Mg<sub>4</sub>W<sub>3</sub>Mo<sub>3</sub>O<sub>16</sub> (P3m1, no. 156), compare: mixture
functional: LDA
LDA-calculated energy gap: 1.28 eV